DFT results

C1 N1 Ta6 [P-31c] by r2SCAN meta-GGA => unscreened free-carrier plasma energy ħω_p 2.64 eV, lowest of the three principal unscreened plasma energies 2.53 eV, first (lowest) plasmon energy 22.56 eV, fraction of incident sunlight absorbed by an opaque specimen 43 %, daylight transmittance of a 10 nm film 18 %, spectral width of the hyperbolic regime 0.00 eV
TiNbMo [Fmm2] by r2SCAN meta-GGA => unscreened free-carrier plasma energy ħω_p 5.64 eV, lowest of the three principal unscreened plasma energies 5.07 eV, first (lowest) plasmon energy 10.55 eV, LSPR quality factor −ε′/ε″ (λ = 633 nm) 0.20, fraction of incident sunlight absorbed by an opaque specimen 32 %, daylight transmittance of a 10 nm film 18 %
Au3 Sn4 [C2/m] by r2SCAN meta-GGA => unscreened free-carrier plasma energy ħω_p 6.25 eV, lowest of the three principal unscreened plasma energies 5.40 eV, first (lowest) plasmon energy 12.74 eV, LSPR quality factor −ε′/ε″ (λ = 633 nm) 0.89, fraction of incident sunlight absorbed by an opaque specimen 24 %, daylight transmittance of a 10 nm film 17 %
S4 Ta1 W1 [Cmm2] by r2SCAN+rVV10 => unscreened free-carrier plasma energy ħω_p 2.15 eV, lowest of the three principal unscreened plasma energies 0.66 eV, first (lowest) plasmon energy 1.01 eV, extent of the optically clear region above the plasmon energy 1.24 eV, fraction of incident sunlight absorbed by an opaque specimen 70 %, daylight transmittance of a 10 nm film 66 %
Mn1 Nb5 W4 [P4/mmm] by r2SCAN meta-GGA => unscreened free-carrier plasma energy ħω_p 6.14 eV, lowest of the three principal unscreened plasma energies 5.05 eV, first (lowest) plasmon energy 22.90 eV, LSPR quality factor −ε′/ε″ (λ = 633 nm) 0.19, fraction of incident sunlight absorbed by an opaque specimen 34 %, daylight transmittance of a 10 nm film 20 %
Au2 Ca1 Ga5 [Immm] by r2SCAN meta-GGA => unscreened free-carrier plasma energy ħω_p 5.40 eV, lowest of the three principal unscreened plasma energies 4.96 eV, first (lowest) plasmon energy 13.73 eV, LSPR quality factor −ε′/ε″ (λ = 633 nm) 0.40, fraction of incident sunlight absorbed by an opaque specimen 31 %, daylight transmittance of a 10 nm film 15 %
BaHfIr [P4/nmm] by r2SCAN meta-GGA => unscreened free-carrier plasma energy ħω_p 2.55 eV, lowest of the three principal unscreened plasma energies 1.37 eV, first (lowest) plasmon energy 11.28 eV, LSPR quality factor −ε′/ε″ (λ = 633 nm) 0.09, fraction of incident sunlight absorbed by an opaque specimen 52 %, daylight transmittance of a 10 nm film 35 %
Sc5RhAl4 [P4/mmm] by r2SCAN meta-GGA => unscreened free-carrier plasma energy ħω_p 3.42 eV, lowest of the three principal unscreened plasma energies 2.57 eV, first (lowest) plasmon energy 14.31 eV, LSPR quality factor −ε′/ε″ (λ = 633 nm) 0.05, fraction of incident sunlight absorbed by an opaque specimen 44 %, daylight transmittance of a 10 nm film 19 %